Calculated properties

With DFT-r2SCAN, we obtain for Ti substituting for Al at the Σ5 (310)[001] symmetric tilt grain boundary in CsCl-type RhAl (one solute atom per 0.84 nm²) (remark: not checked against measurements) a Rice-Wang strengthening energy per solute atom (positive = strengthening, negative = embrittling), solute in its most stable site on either fracture surface of -0.07 eV, a work of separation with solute minus that without, per area (solute at the most stable site of either fracture surface) of -0.01 J/m² and a free-surface segregation energy ΔE_seg^FS in RhAl, relative to the solute on a substitutional bulk site, for the most stable site on either fracture surface (negative = segregation favored) of -0.46 eV. With r2SCAN+rVV10, we obtain for free-standing h-BN monolayer with one B vacancy and one W adatom, at 2% biaxial tensile strain (remark: this method missed its lab check) a depth of the deepest binding site below the free-atom energy (positive if bound) of 10.51 eV, a saddle-point energy for permeation relative to the free atom of -9.38 eV, a most favourable site energy per W atom relative to bulk W of -2.15 eV, a saddle-point energy for W permeation through the sheet, relative to bulk W of -1.02 eV, an energy at the global minimum site vs. adatom on the pristine sheet of -10.13 eV and an energy of the penetration transition state referenced to the adatom on the pristine sheet of -9.00 eV. With DFT-HSE06, we obtain for Si on Hf's site next to interstitial N in monoclinic HfO2 (P21/c) (in its lowest form at each charge) (remark: not checked against measurements) a relaxation volume ΔV_rel of the -1 charge state, Fermi energy at the valence band edge of 8.5 Å³, a defect relaxation volume in charge state -1 at E_F = E_CBM of 8.5 Å³, a linear strain dependence of the formation energy under in-plane biaxial tension on (001), defect charge -1, Fermi level pinned at the valence band edge of -162 meV/% and a strain derivative of the defect formation energy under uniaxial tension along [100], charge state -1, Fermi level at the VBM of -78 meV/%. With B2GP-PLYP-D3(BJ)//ωB97X-D3(BJ), we obtain for the gas-phase ion-pair formation e⁻ + GeMe3(NMe2) → GeMe3⁺ + NMe2⁻ + e⁻ (remark: not checked against measurements) a thermochemical threshold at 0 K of 9.07 eV. Calculations on a H_{i} center in Mo (most stable configuration on the diffusion path) with DFT-PBEsol (remark: this method missed its lab check) yield a P_min, lowest principal value of the elastic dipole tensor P_ij (P > 0 for expansion) of 4.7 eV, a median of the three elastic dipole tensor eigenvalues (positive when the crystal tends to expand) of 5.2 eV and a highest principal component of the elastic dipole tensor, P_max (positive for expansion of the host) of 5.2 eV. With DFT-r2SCAN, we obtain for the N_O substitution in the TiN(001)/amorphous SiO2/TiN(001) sandwich containing 1.7 extra O per nm² (N = 8.6×10¹³ cm⁻², 1.9 Å from the electrode's outermost plane at interface 1, site with 2 Si and 1 Ti bonds) (remark: one site in one model; only its sign was checked against measurements) a shift of the metal/oxide barrier for electrons (positive toward higher effective work function) of 0.22 eV. With CCSD(T)//PBE0-D3(BJ), we obtain for the gas-phase reaction BiH2(NEtMe) → BiH3 + MeN=CHMe (remark: not checked against measurements) an enthalpy of reaction at 298 K of 47.7 kJ/mol. With LAK ΔSCF on r2SCAN geometries, we obtain for an In atom (with a share of the trapped electrons; neighbours O at 2.07, 2.20 and 2.41 Å; H at 2.19 Å; nearest metal Zn at 2.61 Å; 2.18 Å from the defect) at an O vacancy holding one H (charge -1; as H on metal; the missing O was bonded to 1 In, 1 Ga and 1 Zn; nearest metals Ga at 1.6 Å, In at 2.2 Å, Zn at 2.9 Å, In at 3.3 Å and In at 3.5 Å) in amorphous mixed oxide of indium, gallium and zinc in the atomic proportions 5:1:6 (remark: not checked against measurements; a learned potential made the glass; it may ionize in a larger cell; metals trap two of the electrons, and in HSE06 such forms are almost never as stable as charge +1; without the cell's charged background, about 0.2 eV higher per unit of positive charge) an In 3d core-level binding energy shift relative to the In average in the defect-free film of -0.49 eV. With RPBE//rev-vdW-DF2, we obtain for C2H5* → C2H4* + H* on Si-precovered Co/Si-terminated CoSi(100) (15.4 Si/nm²) (surface cell area 1.17 nm²) (remark: the surface itself rearranges; the layer rearranges into a higher form than its reference, and a lower one may exist) an activation barrier relative to the adsorbed reactant of 1.74 eV, a transition-state energy relative to the separately adsorbed products of 1.73 eV and a coverage-induced shift of the transition-state energy from its clean-surface value, both relative to the gas phase of 0.36 eV. With CCSD(T)//ωB97X-D3(BJ), we obtain for the gas-phase dissociation triazole → C2H2N3 (SMILES C1=NC=N[N]1) + H (parent molecule: 1,2,4-triazole) (remark: not checked against measurements) a D_0 of 4.62 eV. Calculations on W migration by the interstitial mechanism in wurtzite GaN (P63mc) (path: the lowest for long-range travel within one plane, charge +3) with DD-r2SCAN (remark: the supercell may bias an open shell's anisotropy; not checked against measurements) yield a slope of migration energy vs. tensile biaxial strain in the (001) plane of -45 meV/%, a (∂E_m/∂ε)_min over orientations, uniaxial stress along [100], tension positive of -73 meV/% and a max. dE_m/dε over orientations (uniaxial stress ∥ [100], tensile ε > 0) of 49 meV/%. With rev-vdW-DF2, we obtain for AlH(N(CH3)3)* → AlH* + N(CH3)3* on the Al-terminated RuAl(100) surface (remark: this method missed its lab check; no saddle was found on the path) a proposed-path barrier height above the adsorbed initial state of 0.24 eV. Calculations on NbH3 adsorbed on Si-terminated NbSi2(10-12) with r2SCAN+rVV10//rev-vdW-DF2 (remark: the same calculation in rev-vdW-DF2 missed its lab check; the surface itself rearranges) yield a ΔE_f vs. Nb(s) and H2(g) of -0.89 eV. Calculations on the fourth transition state in the aqueous cleavage of the Si-N bond of Si(NH2)(OH)2-N(SiH3)2 (a cluster model of silicon nitride) by OH⁻ (3 further explicit waters, etchant at 1 mol/L, associative path; at this point: Si-N breaks) with ωB97M-V/SMD//B3LYP-D4 yield a Si-N Wiberg bond order (bond to the leaving group) of 0.20, an IAO net charge q(Si) of the central atom of 1.82 e and an IAO charge on the leaving N of -1.35 e. With optB88-vdW//r2SCAN+rVV10, we obtain for the reaction C2F3O2* → CF3* + CO2 at a full inhibitor layer of CF3COOH (bound by CF3COOH → C2O2F3* + ½ H2; 6.3 per nm²) on clean (0001) facet of Ru (1.57 nm² supercell) (remark: r2SCAN+rVV10 missed its lab check on layers' densities and losses; other bonds change too; the gaseous product is hardly bound there) a ΔE_rxn to the adsorbed products of 1.64 eV. With DFT-r2SCAN, we obtain for an O atom (bonded to 3 In; 3.07 Å from the defect) at an O vacancy (charge 0; the missing O was bonded to 2 In, 1 Ga and 1 Zn; nearest metals Zn at 1.7 Å, Ga at 1.7 Å, In at 2.6 Å, In at 3.0 Å and In at 3.7 Å) in amorphous mixed oxide of indium, gallium and zinc in the atomic proportions 3:2:1 (remark: not checked against measurements; a learned potential made the glass; with the core hole its sign may differ) an O 1s BE shift (initial state only) vs. mean O BE of the defect-free film of -0.42 eV and an initial-state O 1s core-level binding energy shift relative to the same atom in the defect-free structure of 0.10 eV. With LDA on r2SCAN+rVV10 geometries, we obtain for a shorted capacitor of polar (Pca21) Hf0.5Zr0.5O2 (111) between W-ended WN(0001) electrodes (6 cation planes thick, ordered alloy, NiAs-type WN strained to fit the film, abrupt single-domain model, polarization counted from cubic fluorite) (remark: not checked against measurements) an out-of-plane E-field in the film (negative if depolarizing) of 3.8 MV/cm. Calculations on the reaction Si4H10(g) → Si2H5* + Si2H5* (dissociative adsorption) at two bonded surface atoms (bare Si and bare Si) on H-covered Si(110) surface, apart from the reacting sites (1.25 nm² surface cell) with HSE06-D3(BJ)//r2SCAN+rVV10 with a ωB97M-V cluster correction (remark: not checked against measurements) yield an adsorption energy before reaction, E(adsorbed) − E(separated) of -0.87 eV and a reaction energy from separated reactants to product of -2.79 eV. Calculations on e + CF3OH → F + CF2OH+ + 2e (dissociative ionization, gas phase) (parent molecule: trifluoromethanol) with CCSD(T)//ωB97X-D3(BJ) yield a thermochemical threshold at 0 K of 13.27 eV. Calculations on the gas-phase reaction SiI3N(CH3)2 → SiIN(CH3)2 + I2 with RPBE//PBE0-D3(BJ) (remark: not checked against measurements) yield an enthalpy of reaction at 298 K of 207.1 kJ/mol. Calculations on a free-standing 0.23 nm thick (100) film of ZrN (Fm-3m) (1 atomic layer, 300 K, current along [001]) with RPBE on rescaled r2SCAN geometries (remark: not checked against measurements; a slightly lower magnetic state may exist) yield a Sharvin conductance per width G_Sh/W at a Fermi-level offset of -0.2 eV of 3.21 G₀/nm, a Sharvin conductance per width G_Sh/W at a Fermi-level offset of -0.1 eV of 3.90 G₀/nm, a Sharvin conductance per width G_Sh/W at a Fermi-level offset of +0.1 eV of 4.89 G₀/nm and a Sharvin conductance per width G_Sh/W at a Fermi-level offset of +0.2 eV of 5.32 G₀/nm. Calculations on a Na_{i} center in c-In2O3 with r2SCAN with HSE06 band edges + a hydrogenic model with r2SCAN's band mass (remark: a lower state may be missing; the host's gap may be too narrow) yield a trap level E_t − E_v (+1/0) of 2.58 eV and a trap depth E_c − E_t (+1/0) of 0.03 eV. With DFT-r2SCAN, we obtain for a Ni_{i} center in ferroelectric NbLiO3 (remark: a lower state may be missing) a N_unpaired (q = +4) of 0.0, a N_unpaired (q = +2) of 2, a N_unpaired (q = +1) of 1, a N_unpaired (q = 0) of 0.0, an on-site magnetic moment of Ni in the +2 charge state, integrated over the PAW sphere of 1.57 μB and an on-site magnetic moment of Ni in the +1 charge state, integrated over the PAW sphere of 1.04 μB. Calculations on the F_Al–H_i pair (with F off-center) in Al (Fm-3m) (supercell with 108 lattice sites) with PBEsol on rescaled r2SCAN geometries (remark: not checked against measurements; takes r2SCAN's k-mesh correction, which is too large for this functional; may include binding to the vacancy beside F; the interaction reaches far, so further shells and periodic images may matter; only an order of magnitude, with no vibrational entropy) yield a log10 of the equilibrium association constant K = [XY]/([X][Y]) in dilute solution at 100 °C (pair and free-solute concentrations per host atom) of 5.3 and a log10 of the equilibrium association constant K = [XY]/([X][Y]) in dilute solution at 400 °C (pair and free-solute concentrations per host atom) of 3.1. Calculations on wurtzite AlN co-doped with Li (8.33% of cation sites) and P (8.33% of cation sites) (zero stress, one Al40Li4P4N48 special quasirandom structure (SQS)) with DFT-HSE06 yield a static dielectric constant perpendicular to c at fixed strain of 8.69 and a static dielectric constant along c at fixed strain of 11.24. With HSE06//r2SCAN+rVV10, we obtain for the removal of one surface atom as GeBr(g) on initially bare Si0.5Ge0.5(100), with buckled dimers (p(2×2)), after adsorbing 6.5 Br per nm² (1.23 nm² cell) (remark: not checked against measurements; an upper bound; one random arrangement of the alloy) a removal energy at the easiest site found, with any ligands taken from the surface of 4.38 eV. With DFT-r2SCAN, we obtain for Gd-doped wurtzite GaN with Gd on 16.7% of cation sites ((0001) film, -1% biaxial strain, Ga40Gd8N48 SQS cell, homogeneous polarization switching via the h-BN-like structure) (remark: the same calculation in r2SCAN+rVV10 missed its lab check; real films switch at far lower fields) an intrinsic E_c from the steepest slope of the path (forward) of 40.7 MV/cm and a backward intrinsic coercive field (maximum-slope estimate from the switching path) of 39.3 MV/cm. Calculations on 1/2[1-10](111) slip in ScAl3 (Pm-3m) (interplanar spacing at the slip plane 2.29 Å, 3% compressive strain normal to the slip plane, work against the constant normal stress included) with PBEsol on r2SCAN geometries (remark: not checked against measurements) yield an unstable stacking fault energy γ_usf with relaxation only normal to the slip plane of 1200 mJ/m² and a generalized stacking fault energy (GSFE) at the end of the slip path, relaxed only normal to the fault plane of 689 mJ/m². With r2SCAN on r2SCAN+rVV10 geometries, we obtain for the adsorbed product of the step O-H* + Si2H6 → O-SiH3* + SiH4 on hydroxylated α-Al2O3(0001) termination with 15.3 μ-OH/nm² (coverage 0.73 × 10¹⁴ cm⁻²) (remark: the product may have lower forms) an E_vac(with adsorbate) − E_vac(without adsorbate) of 0.27 eV. With r2SCAN+rVV10, we obtain for the reaction Hf(NMe2)4 → C8H23HfN4* + H* (by C-H scission; Hf(NMe2)4 = tetrakis(dimethylamido)hafnium) at a full inhibitor layer of ethanethiol (bound by EtSH → C2H5S* + ½ H2; 6.1 per nm²) on clean (110) facet of W (1.48 nm² supercell) (remark: not checked against measurements; the inhibitors move aside, over an unknown barrier) a saddle-point energy relative to the isolated reactants of 1.75 eV, a surface reaction barrier starting from the adsorbed state of 2.29 eV and an E_TS(inhibited) − E_TS(uninhibited), each at its best site of 5.37 eV. With r2SCAN+rVV10, we obtain for wurtzite Al0.75Sc0.25N co-doped with Ca (4.17% of cation sites) and Hf (4.17% of cation sites) (zero stress, one Al32Sc12Hf2Ca2N48 special quasirandom structure (SQS)) (remark: this method missed its lab check) a kt² of 16.9 %. Calculations on F on O's site next to Li on Zn's site in InGaZnO4 (P2/m) (Ga and Zn ordered in rows, charge 0, on the O site with 1 Zn at 1.98 Å and 3 In at 2.15 to 2.17 Å, atom: Li with 4 O at 1.94 to 2.18 Å and 1 F at 2.10 Å, part of the defect) with PBEsol ΔSCF on r2SCAN geometries (remark: such values missed their lab check, which had only other elements) yield a ΔE_B(Li 1s) relative to Li_Zn (q = -1) of 0.56 eV.